Computed values

Q: What does r²SCAN+rVV10, against HSE06's band edges give for a H interstitial defect (H<sub>i</sub>) in half-Heusler PbPtZr?
A: The defect's donor level, below the conduction-band bottom is 0.36 eV, the defect's acceptor level, above the valence-band top is 0.75 eV, the defect's deepest level, from the nearer band edge is 0.36 eV and the formation energy of interstitial H⁺ at the valence-band top is 0.99 eV.

Task: estimate the r²SCAN, against HSE06's band edges result for interstitial Ni in Hf2GeSiO8 (I-4).
Answer: defect's donor level, below the conduction-band bottom 2.13 eV and defect's deepest level, from the nearer band edge 2.82 eV